| Crystal | Symmetry | System | Method | Largest long-lived d-shell local moment in the paramagnetic state [Bohr magnetons] | max. instantaneous d moment [Bohr magnetons] |
|---|---|---|---|---|---|
| NbZn2Ga | P4/mmm, tetragonal | Al incorporated on the Ga sublattice (Al_Ga), 1 in 8 | PBEsol+DMFT | 0.077 | 1.726 |
| Heusler Co2MnGa | Fm-3m | Au substituting for Ga, 1 in 8 | PBEsol+DMFT | 3.393 | 3.587 |